Computed values

We ran PBE on Sc₂AlInN₄ in Cm, No. 8 and found that its calculated E_gap is 1.34 eV.